monoclinic La$_{5}$Ag (space group Cm)
functional: r2SCAN meta-GGA
product of resistivity and electron mean free path along the least favourable axis: 28.6 ×10⁻¹⁶ Ω m²
transport spin polarization P$_{t}$: 1 %

tetragonal Y$_{2}$PtSi$_{2}$ (space group P4/mbm)
functional: r2SCAN meta-GGA
product of resistivity and electron mean free path along the least favourable axis: 52.5 ×10⁻¹⁶ Ω m²

tetragonal FePt$_{2}$Zn (space group I4/mmm)
functional: r2SCAN meta-GGA
product of resistivity and electron mean free path along the least favourable axis: 19.9 ×10⁻¹⁶ Ω m²
transport spin polarization P$_{t}$: 83 %

rhombohedral SrPd$_{4}$CuSb$_{2}$ (space group R$\bar{3}$m)
functional: r2SCAN meta-GGA
product of resistivity and electron mean free path along the least favourable axis: 31.2 ×10⁻¹⁶ Ω m²

orthorhombic TiBi$_{2}$ (space group Fddd)
functional: r2SCAN meta-GGA
product of resistivity and electron mean free path along the least favourable axis: 38.5 ×10⁻¹⁶ Ω m²

monoclinic Pd$_{3}$Pt$_{2}$Sn$_{2}$ (space group C2/m)
functional: r2SCAN meta-GGA
product of resistivity and electron mean free path along the least favourable axis: 15.2 ×10⁻¹⁶ Ω m²

tetragonal ordered Cu$_{3}$Ge$_{0.25}$Si$_{0.75}$ (space group P4/mmm)
functional: r2SCAN meta-GGA
product of resistivity and electron mean free path along the least favourable axis: 8.90 ×10⁻¹⁶ Ω m²

tetragonal Pd$_{8}$In$_{2}$Se (space group P4/mmm)
functional: r2SCAN meta-GGA
product of resistivity and electron mean free path along the least favourable axis: 39.7 ×10⁻¹⁶ Ω m²